First-principles data

Compound; Symmetry; System; Functional; Remark; Peak emission energy E_em for hole capture at charge -2 (if radiative) [eV]
cristobalite-like GeSe2; I-42d, No. 122; B on the Se site (B_Se); r2SCAN+rVV10 with HSE06 band edges; "a charge may not be stable; such peaks were too low in GaN"; 1.37